DFT results

## LiZnGaO3 (#4)
HSE06 results
calculated minimum direct band gap: 4.11 eV
calculated density: 4.68 g/cm3
formation energy ΔE_cp relative to the most competing phases: 17 meV atom⁻¹

## BSO4F (#146)
HSE06 results
calculated minimum direct band gap: 9.13 eV

## K3NaGa4O8 (#29)
HSE06 results
calculated minimum direct band gap: 4.85 eV

## Tl2SrPbSi2Te6 (#163)
HSE06 results
calculated minimum direct band gap: 1.66 eV